Simulation summary

mBJ run on Si2As2O (Cmc21) finished: electron effective mass = 0.42 electron masses